Relaxed structures from a DFT study of vanadium (V, which isn't a vacancy) on Ga's site in GaAl7N8 (Cm)

They can include metastable forms and reference structures, such as a clean host or a free molecule. Learned potentials proposed many of the starting structures, and made any amorphous part.

A periodic cell (Al56Ga7N64V, charge +1, atomic moments summing to 0.9 μB), relaxed in r2SCAN:
128
Lattice="-10.0192 -6.2314 0.0014 10.0192 -6.2314 -0.0014 -0.0004 -6.2314 10.7936" pbc="T T T"
N -1.9 -9.35 0.003
N 3.053 -9.346 -0.001
V -9.963 -6.243 0.006
N -6.924 -6.234 0.005
Al -4.997 -6.233 0.002
N -1.961 -6.234 0
N 3.112 -6.232 0.003
Al 5.014 -6.231 0.001
N 8.158 -6.243 0.004
N -1.899 -3.122 0.003
N 3.047 -3.117 0.002
Ga 5.012 -3.122 -0.001
Al -2.486 -10.894 0.92
N 0.616 -10.896 0.89
Al 2.547 -10.902 0.912
Al -7.482 -7.793 0.912
N -4.402 -7.759 0.924
Al -2.506 -7.792 0.911
N 0.616 -7.822 0.923
Al 2.51 -7.783 0.908
N 5.643 -7.75 0.92
Al 7.527 -7.814 0.919
N -4.401 -4.706 0.924
Al -2.506 -4.678 0.912
Al 2.509 -4.683 0.91
N 5.645 -4.714 0.919
N 0.615 -4.641 0.925
N 0.586 -1.57 0.912
Al -0.004 -14.023 2.739
Al -5 -10.91 2.703
N -1.886 -10.902 2.703
Al 0.003 -10.903 2.72
N 3.111 -10.91 2.702
N -6.915 -7.786 2.7
Al -5.006 -7.789 2.706
N -1.898 -7.795 2.701
Al 0.001 -7.789 2.701
N 3.119 -7.785 2.697
Al 5.019 -7.786 2.703
N 8.127 -7.796 2.705
Al -5.003 -4.675 2.707
N -1.899 -4.672 2.703
Al 0 -4.676 2.703
N 3.119 -4.679 2.698
Al -2.488 -12.463 3.604
N 0.596 -12.46 3.598
Al 2.502 -12.463 3.599
Al -7.491 -9.354 3.6
Al 7.503 -9.354 3.598
N -4.417 -9.348 3.597
Al -2.514 -9.344 3.597
N 0.632 -9.348 3.552
Al 2.531 -9.342 3.598
N 5.602 -9.347 3.598
N -4.387 -6.233 3.563
Al -2.49 -6.234 3.599
N 0.595 -6.233 3.596
Al 2.501 -6.232 3.591
N 5.641 -6.232 3.561
N 0.63 -3.118 3.557
Ga -0.004 -15.576 5.398
N -1.9 -12.463 5.4
Al 0.005 -12.461 5.407
N 3.053 -12.463 5.395
Ga 5.007 -12.463 5.399
N -6.912 -9.347 5.4
Al -5.004 -9.347 5.4
N -1.953 -9.347 5.395
Ga -0.001 -9.347 5.395
N 3.108 -9.347 5.399
Al 5.015 -9.347 5.4
N 8.064 -9.349 5.395
N -1.901 -6.232 5.401
Al 0.005 -6.23 5.395
N 3.054 -6.231 5.393
Ga 5.008 -6.23 5.395
Al -2.501 -14.018 6.304
N 0.618 -13.988 6.321
Al 2.513 -14.023 6.305
Al -7.506 -10.902 6.3
N -4.395 -10.872 6.321
Al -2.502 -10.908 6.303
N 0.618 -10.934 6.32
Al 2.513 -10.902 6.305
N 5.625 -10.873 6.322
Al 7.515 -10.909 6.299
N -4.392 -7.821 6.322
Al -2.501 -7.787 6.299
N 0.619 -7.751 6.324
Al 2.514 -7.791 6.298
N 5.624 -7.821 6.319
N 0.617 -4.707 6.32
Al -0.006 -17.11 8.082
N -1.899 -14.018 8.099
Al 0.001 -14.012 8.096
N 3.119 -14.021 8.1
N -6.911 -10.9 8.1
Al -5.004 -10.901 8.097
N -1.898 -10.908 8.098
Al 0.002 -10.912 8.095
N 3.117 -10.903 8.101
Al 5.017 -10.905 8.1
N 8.124 -10.91 8.1
Al -5.001 -7.79 8.1
N -1.887 -7.788 8.099
Al 0.002 -7.802 8.088
N 3.109 -7.794 8.098
Al 5.015 -7.792 8.095
Al -2.493 -15.575 8.993
N 0.596 -15.575 8.993
Al 2.504 -15.571 8.988
Al -7.46 -12.463 8.986
N -4.422 -12.463 8.996
Al -2.513 -12.464 8.989
N 0.628 -12.462 8.958
Al 2.524 -12.463 8.994
N 5.623 -12.463 9.003
Al 7.52 -12.469 8.977
Al -2.49 -9.352 8.991
Al 2.504 -9.352 8.989
N -4.383 -9.347 8.959
N 0.596 -9.345 8.992
N 5.633 -9.347 8.959
N 0.626 -6.212 8.992
Al -0.004 -15.552 10.78
Ga -0.008 -12.464 10.789
Al -0.004 -9.38 10.778
Ga -5.005 -9.343 10.791

A periodic cell (Al28Ga3N32V, charge +2), relaxed in HSE06:
64
Lattice="-5.0094 -6.2314 -5.3961 5.0094 -6.2314 5.3961 -5.0098 -6.2314 5.3975" pbc="T T T"
Al -5.021 -7.776 -2.654
N -4.388 -9.336 -1.849
Al -2.492 -9.338 -1.809
N -4.41 -6.229 -1.799
Al -2.502 -6.23 -1.802
Al -2.492 -3.121 -1.809
N -6.901 -12.461 0.001
N -6.97 -9.353 0.002
Ga -5.007 -9.342 -0.006
N -1.902 -9.341 -0.003
Al -5.008 -6.23 0.009
N -1.949 -6.23 -0.005
Ga -0.002 -6.229 -0.003
N -1.902 -3.119 -0.002
N 0.569 -10.971 0.855
Al -7.459 -10.911 0.898
N -4.373 -10.937 0.907
Al -2.494 -10.856 0.927
N -4.397 -7.753 0.933
Al -2.501 -7.778 0.905
N 0.613 -7.83 0.924
Al -2.501 -4.681 0.905
N 0.612 -4.629 0.924
N 0.57 -1.491 0.857
N -6.913 -14.014 2.686
Al -4.999 -14.006 2.693
N -1.893 -14.022 2.701
N -6.914 -10.909 2.686
Al -5 -10.917 2.694
N -1.893 -10.9 2.7
Al -0.012 -10.914 2.74
Al -5.024 -7.829 2.688
N -1.908 -7.784 2.706
Al 0.004 -7.792 2.701
N -1.908 -4.676 2.707
Al 0.004 -4.668 2.702
N 0.622 -9.355 3.547
Al 2.505 -6.229 3.54
N -4.414 -15.572 3.591
Al -2.509 -15.579 3.594
N -4.388 -12.462 3.56
Al -2.496 -12.461 3.602
N -4.414 -9.351 3.591
Al -2.509 -9.343 3.594
Al -2.436 -6.23 3.601
N 0.616 -6.23 3.6
N -4.428 -6.229 3.678
Al -5.023 -15.538 5.365
N -1.904 -12.461 5.399
Al -5.023 -9.384 5.364
N -1.961 -9.338 5.398
Ga 0.002 -9.348 5.39
V -4.995 -6.233 5.395
Al 0.021 -6.23 5.392
N 3.213 -6.229 5.394
Al -2.502 -14.015 6.296
Al -2.502 -10.907 6.296
N 0.612 -10.939 6.327
Al -2.449 -7.779 6.294
N 0.637 -7.753 6.303
Al 2.516 -7.834 6.323
N -1.896 -14.019 8.099
N -1.895 -10.903 8.099
Al -0.014 -10.861 8.083

A periodic cell (Al28Ga3N32V, charge +1, net moment 1 μB), relaxed in HSE06:
64
Lattice="-5.0094 -6.2314 -5.3961 5.0094 -6.2314 5.3961 -5.0098 -6.2314 5.3975" pbc="T T T"
Al -5.017 -7.785 -2.668
N -4.386 -9.343 -1.842
Al -2.49 -9.343 -1.805
N -4.414 -6.227 -1.804
Al -2.506 -6.229 -1.806
Al -2.487 -3.116 -1.806
V -9.975 -12.47 0.009
N -6.919 -12.463 0.003
N -6.965 -9.348 0
Ga -5.008 -9.344 -0.003
N -1.906 -9.344 -0.001
Al -5.005 -6.229 0.004
N -1.953 -6.23 -0.006
Ga -0.004 -6.23 -0.005
N -1.904 -3.119 -0.001
Al -7.482 -10.903 0.905
N -4.381 -10.935 0.912
Al -2.489 -10.889 0.915
N 0.6 -10.904 0.875
N -4.395 -7.754 0.925
Al -2.5 -7.786 0.903
N 0.615 -7.82 0.919
Al -2.502 -4.676 0.904
N 0.613 -4.639 0.921
N 0.574 -1.557 0.893
N -6.913 -14.016 2.691
Al -5.003 -14.011 2.694
N -1.898 -14.024 2.704
N -6.907 -10.907 2.695
Al -5 -10.91 2.694
N -1.891 -10.898 2.702
Al 0 -10.904 2.713
Al -5.01 -7.798 2.695
N -1.897 -7.789 2.7
Al 0.009 -7.789 2.699
N -1.9 -4.671 2.702
Al 0.007 -4.672 2.701
N -4.418 -15.572 3.59
Al -2.512 -15.579 3.593
N -4.386 -12.461 3.558
Al -2.49 -12.46 3.598
N -4.415 -9.346 3.589
Al -2.509 -9.343 3.591
N 0.625 -9.349 3.551
N -4.391 -6.215 3.611
Al -2.458 -6.231 3.59
N 0.609 -6.231 3.599
Al 2.511 -6.234 3.578
Al -5.018 -15.551 5.379
N -1.902 -12.46 5.398
Al -5.018 -9.376 5.376
N -1.959 -9.341 5.397
Ga 0 -9.346 5.389
Al 0.012 -6.229 5.394
N 3.148 -6.236 5.401
Al -2.499 -14.014 6.299
Al -2.501 -10.909 6.299
N 0.611 -10.934 6.318
Al -2.48 -7.787 6.3
N 0.625 -7.755 6.308
Al 2.515 -7.81 6.311
N -1.893 -14.017 8.097
N -1.9 -10.906 8.099
Al -0.008 -10.883 8.086

A periodic cell (Al28Ga3N32V, net moment 2 μB), relaxed in HSE06 with forces of up to 0.10 eV/Å left:
64
Lattice="-5.0094 -6.2314 -5.3961 5.0094 -6.2314 5.3961 -5.0098 -6.2314 5.3975" pbc="T T T"
Al -5.007 -7.797 -2.691
N -4.382 -9.351 -1.834
Al -2.485 -9.348 -1.801
N -4.418 -6.231 -1.801
Al -2.512 -6.23 -1.807
Al -2.486 -3.112 -1.802
N -6.961 -9.346 -0.003
Ga -5.009 -9.349 -0.003
N -1.903 -9.345 0.001
Al -5.005 -6.228 0.002
N -1.958 -6.23 -0.004
Ga -0.006 -6.231 -0.004
N -1.904 -3.114 0
Al 0.001 -3.123 0.003
Al -7.502 -10.897 0.914
N -4.396 -10.934 0.924
Al -2.494 -10.906 0.899
N 0.625 -10.843 0.937
N -4.393 -7.76 0.91
Al -2.498 -7.793 0.902
N 0.618 -7.813 0.913
Al -2.498 -4.667 0.903
N 0.618 -4.648 0.912
N 0.626 -1.616 0.934
N -6.903 -14.016 2.707
Al -5.002 -14.019 2.703
N -1.899 -14.024 2.703
N -6.904 -10.907 2.706
Al -5.003 -10.902 2.703
N -1.9 -10.898 2.701
Al 0.001 -10.896 2.707
Al -5.009 -7.788 2.685
N -1.894 -7.794 2.698
Al 0.007 -7.788 2.694
N -1.891 -4.664 2.697
Al 0.01 -4.67 2.694
N -4.373 -6.231 3.521
N -4.415 -15.58 3.596
Al -2.51 -15.578 3.591
N -4.384 -12.461 3.558
Al -2.485 -12.461 3.594
N -4.417 -9.341 3.597
Al -2.512 -9.345 3.59
N 0.625 -9.34 3.561
Al -2.478 -6.229 3.578
N 0.592 -6.23 3.589
Al 2.504 -6.228 3.596
Al -5.007 -15.569 5.399
N -1.902 -12.461 5.396
N -1.953 -9.345 5.391
Ga -0.001 -9.341 5.391
V -4.951 -6.229 5.395
N -1.919 -6.23 5.396
Al 0.012 -6.231 5.395
N 3.066 -6.23 5.393
Al -2.497 -14.014 6.297
Al -2.497 -10.908 6.297
N 0.618 -10.928 6.306
Al -2.492 -7.794 6.311
N 0.615 -7.759 6.319
Al 2.517 -7.785 6.298
N -1.901 -14.016 8.094
N -1.898 -10.906 8.093
Al 0.003 -10.903 8.083

A periodic cell (Al28Ga3N32V, charge -1, net moment 3 μB), relaxed in HSE06 with forces of up to 0.18 eV/Å left:
64
Lattice="-5.0094 -6.2314 -5.3961 5.0094 -6.2314 5.3961 -5.0098 -6.2314 5.3975" pbc="T T T"
Al -5.006 -7.784 -2.71
N -4.385 -9.354 -1.824
Al -2.49 -9.346 -1.799
N -4.411 -6.23 -1.789
Al -2.513 -6.23 -1.801
Al -2.49 -3.114 -1.799
V -9.96 -12.461 0.029
N -6.928 -12.461 0.001
Ga -5.009 -9.351 -0.005
N -6.953 -9.34 -0.009
N -1.901 -9.346 0.003
Al -5 -6.23 0.005
N -1.96 -6.23 0.004
Ga -0.008 -6.23 -0.005
N -1.901 -3.113 0.002
Al -7.501 -10.887 0.92
N -4.404 -10.929 0.929
Al -2.491 -10.922 0.895
N -4.394 -7.769 0.905
Al -2.503 -7.798 0.904
N 0.616 -7.803 0.904
Al -2.503 -4.661 0.904
N 0.616 -4.657 0.903
N 0.669 -10.763 0.985
N 0.669 -1.696 0.985
N -6.893 -14.013 2.718
Al -5 -14.022 2.704
N -1.907 -14.027 2.705
N -6.893 -10.91 2.718
Al -4.999 -10.901 2.704
N -1.906 -10.895 2.705
Al 0.003 -10.907 2.687
Al -5.009 -7.78 2.688
N -1.889 -7.798 2.694
Al 0.01 -7.795 2.688
N -1.888 -4.661 2.694
Al 0.01 -4.664 2.687
N -4.356 -6.23 3.443
N -4.415 -15.58 3.596
Al -2.511 -15.579 3.591
N -4.382 -12.462 3.559
Al -2.482 -12.461 3.588
N -4.416 -9.343 3.596
Al -2.511 -9.343 3.59
N 0.624 -9.336 3.572
Al -2.493 -6.229 3.574
N 0.578 -6.23 3.575
Al 2.497 -6.229 3.594
Al -4.999 -15.58 5.408
N -1.899 -12.461 5.391
N -1.944 -9.351 5.387
Al -4.999 -9.342 5.408
Ga 0 -9.34 5.391
Al 0.022 -6.23 5.393
N 2.975 -6.23 5.377
Al -2.5 -14.015 6.292
Al -2.501 -10.907 6.292
N 0.615 -10.922 6.301
Al -2.492 -7.804 6.317
N 0.606 -7.762 6.325
Al 2.518 -7.769 6.291
N -1.908 -14.021 8.085
N -1.907 -10.901 8.085
Al 0.001 -10.911 8.084

A periodic cell (Al28Ga3N32V, charge -2, net moment 4 μB), relaxed in HSE06:
64
Lattice="-5.0094 -6.2314 -5.3961 5.0094 -6.2314 5.3961 -5.0098 -6.2314 5.3975" pbc="T T T"
Al -4.987 -7.785 -2.699
N -4.379 -9.353 -1.819
Al -7.509 -9.346 -1.808
Al -2.488 -9.349 -1.798
N -4.414 -6.23 -1.767
Al -2.515 -6.23 -1.791
Al -2.487 -3.11 -1.795
N -2.157 -12.462 0.015
N -6.957 -9.349 -0.009
Ga -5.016 -9.348 0.001
N -1.919 -9.337 0.007
Al -5.002 -6.229 0.033
N -1.964 -6.229 0.012
Ga -0.009 -6.232 -0.004
N -1.915 -3.121 0.008
Al -7.509 -10.907 0.921
N -4.416 -10.918 0.938
Al -2.507 -10.905 0.902
N -4.41 -7.778 0.918
Al -2.515 -7.795 0.915
N 0.603 -7.825 0.885
Al -2.516 -4.664 0.916
N 0.603 -4.638 0.885
N 0.678 -10.803 1.014
N 0.673 -1.653 1.001
N -6.891 -14.009 2.725
Al -4.999 -14.017 2.711
N -1.888 -14.022 2.707
N -6.889 -10.912 2.728
Al -4.998 -10.905 2.712
N -1.89 -10.9 2.707
Al 0.022 -10.904 2.705
Al -5.008 -7.776 2.741
N -1.857 -7.815 2.687
Al 0.029 -7.806 2.674
Al 0.028 -4.656 2.674
N -1.859 -4.647 2.688
N -4.245 -6.238 3.35
N -4.391 -15.556 3.585
N -4.374 -12.461 3.561
Al -2.475 -12.461 3.59
N -4.395 -9.362 3.588
Al -2.501 -9.344 3.589
N 0.631 -9.337 3.584
Al -2.43 -6.232 3.564
N 0.577 -6.23 3.558
Al 2.508 -6.229 3.606
Al -5.008 -15.663 5.388
N -1.905 -12.462 5.399
Al -5.005 -9.268 5.393
N -1.948 -9.342 5.387
Ga -0.006 -9.344 5.403
N -1.88 -6.229 5.395
Al 0.056 -6.23 5.393
Al -2.518 -14.027 6.286
Al -2.518 -10.896 6.285
N 0.598 -10.915 6.32
Al -2.505 -7.782 6.314
N 0.594 -7.772 6.334
Al 2.503 -7.786 6.299
N -1.92 -14.024 8.073
N -1.924 -10.898 8.071
Al -0.001 -10.92 8.152
V -0.057 -12.437 10.617

A periodic cell (Al28Ga3N32V, charge -4, net moment 4 μB), relaxed in HSE06:
64
Lattice="-5.0094 -6.2314 -5.3961 5.0094 -6.2314 5.3961 -5.0098 -6.2314 5.3975" pbc="T T T"
Al -4.993 -7.772 -2.731
Al -7.515 -9.381 -1.837
N -4.389 -9.313 -1.806
Al -2.51 -9.318 -1.822
N -4.427 -6.23 -1.771
Al -2.526 -6.23 -1.798
Al -2.51 -3.142 -1.822
N -6.96 -9.365 -0.055
N -6.724 -12.461 0.029
Ga -5.028 -9.303 0.021
N -1.938 -9.313 -0.003
N -1.979 -6.23 0.003
Ga -0.026 -6.23 -0.029
N -1.938 -3.146 -0.003
N -2.4 -12.461 0.07
N 0.584 -7.834 0.827
N 0.584 -4.625 0.827
Al -7.491 -10.94 0.878
Al -2.519 -10.87 0.909
Al -2.533 -7.776 0.94
Al -2.533 -4.683 0.94
N -4.416 -10.851 0.956
N 0.693 -10.811 0.982
N -4.431 -7.739 0.967
N 0.693 -1.649 0.982
N -6.898 -13.987 2.714
Al -5.012 -14.046 2.704
N -1.893 -14.033 2.701
N -6.898 -10.936 2.714
Al -5.012 -10.877 2.704
N -1.893 -10.89 2.701
Al 0.017 -10.919 2.665
N -1.768 -7.838 2.656
Al 0.11 -7.819 2.653
N -1.768 -4.621 2.656
Al 0.11 -4.641 2.653
Al -5.07 -7.63 2.882
N -3.962 -6.23 3.432
N -4.384 -12.461 3.53
N 0.623 -6.23 3.512
N -4.4 -15.581 3.574
Al -2.488 -12.461 3.558
N 0.62 -9.378 3.591
N -4.4 -9.341 3.575
Al -2.505 -9.309 3.56
Al -2.212 -6.23 3.594
Al 2.699 -6.23 3.572
N -1.951 -9.325 5.342
Al -5.023 -15.686 5.36
N -1.925 -12.461 5.365
Al -0.01 -12.461 5.44
Ga -0.018 -9.388 5.417
Al -5.022 -9.236 5.36
Al 0.277 -6.23 5.395
Al -2.547 -14.057 6.23
Al -2.547 -10.865 6.23
Al -2.481 -7.751 6.274
Al 2.49 -7.821 6.305
N 0.578 -10.952 6.363
N 0.594 -7.84 6.352
N -2.024 -14.129 7.98
N -2.023 -10.794 7.98
Al -0.061 -11.061 8.278
V -0.232 -12.461 10.541

A periodic cell (Al28Ga3N32V, charge -3, net moment 5 μB), relaxed in HSE06:
64
Lattice="-5.0094 -6.2314 -5.3961 5.0094 -6.2314 5.3961 -5.0098 -6.2314 5.3975" pbc="T T T"
Al -4.996 -7.741 -2.754
Al -7.512 -9.354 -1.804
N -4.385 -9.331 -1.831
Al -2.496 -9.339 -1.805
N -4.402 -6.23 -1.755
Al -2.508 -6.23 -1.79
Al -2.496 -3.12 -1.805
N -6.796 -12.461 0.003
N -6.937 -9.343 -0.019
Ga -5.003 -9.325 -0.002
N -1.929 -9.316 0.006
Al -5.004 -6.23 0.036
N -1.96 -6.23 0.016
Ga -0.007 -6.23 -0.006
N -1.929 -3.143 0.006
Al -7.464 -10.921 0.902
N -4.415 -10.88 0.95
Al -2.497 -10.896 0.901
N -4.414 -7.758 0.945
Al -2.523 -7.784 0.927
N 0.598 -7.829 0.871
Al -2.523 -4.676 0.927
N 0.598 -4.63 0.871
N 0.745 -10.778 0.988
N 0.745 -1.682 0.988
Al 0.013 -10.95 2.642
N -6.877 -14.005 2.73
Al -4.992 -14.028 2.712
N -1.904 -14.034 2.714
N -6.877 -10.917 2.73
Al -4.992 -10.894 2.712
N -1.904 -10.888 2.714
N -1.86 -7.812 2.692
Al 0.024 -7.816 2.665
N -1.86 -4.648 2.692
Al 0.024 -4.644 2.665
Al -5.012 -7.746 2.791
N -4.234 -6.23 3.436
N 0.572 -6.23 3.509
N -4.395 -15.567 3.59
N -4.372 -12.461 3.556
Al -2.475 -12.461 3.581
N -4.395 -9.356 3.59
N 0.624 -9.36 3.565
Al -2.502 -9.337 3.593
Al -2.426 -6.23 3.606
Al 2.501 -6.23 3.57
Al -5.012 -15.679 5.384
N -1.91 -12.461 5.393
Ga 0.006 -9.366 5.394
N -1.927 -9.348 5.377
Al -5.012 -9.243 5.384
Al 0.177 -6.23 5.387
N 2.639 -6.23 5.383
V 4.754 -6.23 5.373
Al -2.522 -14.037 6.274
Al -2.522 -10.885 6.274
N 0.595 -10.933 6.341
Al -2.454 -7.77 6.298
N 0.594 -7.811 6.346
Al 2.512 -7.795 6.297
N -1.927 -14.034 8.057
N -1.927 -10.889 8.057
Al -0.003 -10.945 8.187

A periodic cell (Al28Ga3N32V, charge +2), relaxed in DD-RSH-CAM with forces of up to 0.11 eV/Å left:
64
Lattice="-5.0094 -6.2314 -5.3961 5.0094 -6.2314 5.3961 -5.0098 -6.2314 5.3975" pbc="T T T"
Al -5.022 -7.775 -2.653
N -4.387 -9.335 -1.852
Al -2.492 -9.337 -1.811
N -4.411 -6.228 -1.798
Al -2.503 -6.23 -1.802
Al -2.492 -3.123 -1.81
N -6.897 -12.461 0.002
N -6.971 -9.354 0.002
Ga -5.005 -9.342 -0.006
N -1.903 -9.34 -0.003
Al -5.009 -6.231 0.012
N -1.951 -6.23 -0.005
N -1.904 -3.12 -0.002
N 0.565 -10.979 0.85
Al -7.459 -10.913 0.897
N -4.371 -10.939 0.908
Al -2.494 -10.855 0.929
N -4.397 -7.751 0.936
Al -2.502 -7.776 0.906
N 0.613 -7.833 0.925
Al -2.501 -4.684 0.906
N 0.612 -4.626 0.925
N 0.567 -1.484 0.853
N -6.913 -14.013 2.684
Al -4.998 -14.005 2.692
N -1.893 -14.023 2.702
N -6.914 -10.909 2.684
Al -4.999 -10.918 2.693
N -1.893 -10.899 2.701
Al -0.013 -10.915 2.741
Al -5.025 -7.831 2.689
N -1.908 -7.783 2.707
Al 0.005 -7.793 2.701
N -1.908 -4.676 2.707
Al 0.005 -4.667 2.702
N 0.623 -9.356 3.544
Al 2.506 -6.229 3.538
N -4.415 -15.571 3.591
Al -2.51 -15.58 3.595
N -4.386 -12.462 3.558
Al -2.496 -12.461 3.602
N -4.415 -9.352 3.59
Al -2.51 -9.342 3.595
Al -2.434 -6.23 3.604
N 0.618 -6.231 3.599
N -4.431 -6.229 3.686
Al -5.024 -15.537 5.363
Ga -5.011 -12.461 5.394
N -1.906 -12.461 5.399
Al -5.025 -9.385 5.362
N -1.962 -9.337 5.398
Ga 0.004 -9.348 5.39
V -4.998 -6.234 5.395
Al 0.025 -6.229 5.392
N 3.219 -6.229 5.394
Al -2.503 -14.017 6.295
Al -2.503 -10.905 6.296
N 0.612 -10.941 6.33
Al -2.449 -7.778 6.293
N 0.64 -7.751 6.303
Al 2.517 -7.835 6.325
N -1.896 -14.02 8.098
N -1.895 -10.902 8.098
Al -0.015 -10.86 8.083

A periodic cell (Al28Ga3N32V, charge +1, net moment 1 μB), relaxed in DD-RSH-CAM with forces of up to 0.15 eV/Å left:
64
Lattice="-5.0094 -6.2314 -5.3961 5.0094 -6.2314 5.3961 -5.0098 -6.2314 5.3975" pbc="T T T"
Al -5.014 -7.785 -2.677
N -4.384 -9.341 -1.848
Al -2.489 -9.343 -1.807
N -4.414 -6.229 -1.804
Al -2.507 -6.23 -1.807
Al -2.487 -3.116 -1.806
V -9.977 -12.463 0.014
N -6.918 -12.461 0.004
N -1.857 -12.462 0.009
N -6.969 -9.349 0
Ga -5.008 -9.344 -0.006
N -1.908 -9.342 -0.001
Al -5.005 -6.231 0.005
N -1.955 -6.23 -0.007
N -1.907 -3.119 0
Al -7.488 -10.903 0.904
N -4.382 -10.936 0.912
Al -2.492 -10.885 0.918
N 0.588 -10.903 0.875
N -4.396 -7.754 0.927
Al -2.501 -7.783 0.904
N 0.615 -7.821 0.921
Al -2.502 -4.677 0.904
N 0.614 -4.637 0.922
N 0.577 -1.555 0.88
N -6.911 -14.015 2.69
Al -5.001 -14.011 2.694
N -1.895 -14.025 2.704
N -6.91 -10.906 2.693
Al -5.001 -10.913 2.693
N -1.893 -10.896 2.703
Al -0.002 -10.904 2.717
Al -5.012 -7.8 2.694
N -1.897 -7.789 2.7
Al 0.009 -7.789 2.7
N -1.898 -4.671 2.701
Al 0.008 -4.671 2.701
N -4.418 -15.574 3.589
Al -2.512 -15.579 3.592
N -4.384 -12.461 3.555
Al -2.489 -12.461 3.598
N -4.416 -9.349 3.588
Al -2.51 -9.341 3.593
N 0.626 -9.35 3.55
N -4.387 -6.225 3.62
Al -2.455 -6.23 3.59
N 0.611 -6.23 3.6
Al 2.514 -6.231 3.58
Al -5.019 -15.547 5.377
Ga -5.012 -12.461 5.391
N -1.903 -12.461 5.398
Al -5.019 -9.378 5.374
N -1.96 -9.341 5.397
Ga 0.003 -9.347 5.392
Al 0.013 -6.229 5.395
Al -2.5 -14.015 6.3
Al -2.501 -10.908 6.299
N 0.612 -10.939 6.322
Al -2.477 -7.787 6.299
N 0.627 -7.753 6.308
Al 2.516 -7.807 6.312
N -1.894 -14.016 8.099
N -1.897 -10.906 8.098
Al -0.004 -10.891 8.091

A periodic cell (Al28Ga3N32V, net moment 2 μB), relaxed in DD-RSH-CAM with forces of up to 0.12 eV/Å left:
64
Lattice="-5.0094 -6.2314 -5.3961 5.0094 -6.2314 5.3961 -5.0098 -6.2314 5.3975" pbc="T T T"
Al -5.004 -7.799 -2.693
N -4.38 -9.351 -1.836
Al -2.484 -9.348 -1.802
N -4.417 -6.231 -1.802
Al -2.512 -6.23 -1.807
Al -2.485 -3.112 -1.802
N -6.962 -9.345 -0.003
Ga -5.007 -9.349 -0.004
N -1.903 -9.346 0.001
Al 0.004 -9.338 0.004
Al -5.004 -6.228 0.002
N -1.959 -6.23 -0.004
Ga -0.003 -6.231 -0.004
N -1.904 -3.113 0
Al 0.003 -3.123 0.006
Al -7.502 -10.893 0.915
N -4.399 -10.936 0.925
Al -2.499 -10.905 0.9
N 0.627 -10.843 0.936
N -4.391 -7.758 0.91
Al -2.498 -7.792 0.902
N 0.62 -7.815 0.915
Al -2.497 -4.667 0.902
N 0.62 -4.647 0.914
N 0.628 -1.616 0.934
N -6.902 -14.016 2.708
Al -5.001 -14.019 2.704
N -1.897 -14.024 2.702
N -6.903 -10.906 2.707
Al -5.002 -10.902 2.704
N -1.899 -10.899 2.7
Al 0.004 -10.894 2.705
Al -5.006 -7.786 2.684
N -1.893 -7.795 2.697
Al 0.008 -7.789 2.693
N -1.89 -4.663 2.697
Al 0.011 -4.67 2.693
N -4.371 -6.231 3.522
N -4.414 -15.581 3.596
Al -2.509 -15.578 3.591
N -4.382 -12.461 3.556
Al -2.483 -12.461 3.594
N -4.417 -9.339 3.598
Al -2.511 -9.345 3.589
N 0.627 -9.339 3.558
Al -2.478 -6.228 3.574
N 0.589 -6.23 3.59
Al 2.499 -6.228 3.595
N -1.902 -12.461 5.396
N -1.954 -9.346 5.391
Ga 0 -9.342 5.391
V -4.962 -6.229 5.395
N -1.925 -6.23 5.396
Al 0.009 -6.231 5.396
N 3.057 -6.23 5.393
Al -2.497 -14.014 6.298
Al -2.496 -10.907 6.298
N 0.619 -10.93 6.306
Al -2.492 -7.798 6.312
N 0.611 -7.757 6.321
Al 2.511 -7.786 6.299
N -1.899 -14.015 8.095
N -1.896 -10.907 8.094
Al 0.006 -10.905 8.082

A periodic cell (Al28Ga3N32V, charge -1, net moment 3 μB), relaxed in DD-RSH-CAM:
64
Lattice="-5.0094 -6.2314 -5.3961 5.0094 -6.2314 5.3961 -5.0098 -6.2314 5.3975" pbc="T T T"
Al -4.998 -7.797 -2.7
N -4.379 -9.359 -1.822
Al -2.486 -9.349 -1.799
N -4.409 -6.23 -1.796
Al -2.509 -6.23 -1.804
Al -2.485 -3.11 -1.799
Al -4.999 -12.461 0.004
Ga -5.012 -9.357 -0.007
N -6.957 -9.339 -0.008
N -1.9 -9.349 0.004
Al 0.016 -9.344 0.018
Al -4.993 -6.23 0.001
N -1.959 -6.23 0.001
N -1.9 -3.11 0.004
Al 0.016 -3.115 0.018
Al -7.513 -10.883 0.924
N -4.412 -10.93 0.935
Al -2.503 -10.92 0.899
N -4.394 -7.774 0.893
Al -2.504 -7.797 0.901
N 0.615 -7.799 0.912
Al -2.503 -4.663 0.901
N 0.615 -4.661 0.913
N 0.661 -10.759 0.996
N 0.661 -1.7 0.996
N -6.891 -14.016 2.719
Al -4.998 -14.018 2.71
N -1.899 -14.026 2.705
N -6.891 -10.907 2.719
Al -4.998 -10.904 2.71
N -1.899 -10.897 2.705
Al 0.012 -10.894 2.696
Al -5.002 -7.781 2.674
N -1.885 -7.804 2.69
Al 0.011 -7.795 2.693
N -1.885 -4.656 2.69
Al 0.011 -4.665 2.694
N -4.343 -6.23 3.404
N -4.415 -15.582 3.596
Al -2.511 -15.578 3.591
N -4.372 -12.461 3.56
Al -2.474 -12.461 3.592
N -4.415 -9.341 3.597
Al -2.51 -9.344 3.591
N 0.63 -9.332 3.575
Al -2.487 -6.23 3.56
N 0.571 -6.23 3.582
Al 2.488 -6.23 3.598
Ga -5.014 -12.461 5.39
N -1.894 -12.461 5.399
N -1.948 -9.352 5.389
Ga -0.002 -9.334 5.389
V -4.95 -6.23 5.379
N -1.935 -6.23 5.395
N 2.949 -6.23 5.383
Al -2.503 -14.016 6.295
Al -2.503 -10.906 6.295
N 0.615 -10.917 6.29
Al -2.504 -7.807 6.32
N 0.597 -7.761 6.331
Al 2.506 -7.771 6.295
N -1.902 -14.017 8.086
N -1.902 -10.905 8.086
Al 0.008 -10.91 8.071
